We ran HSE06 on NiPd3O6 [Cmmm] and found that its calculated Eg^dir is 1.02 eV.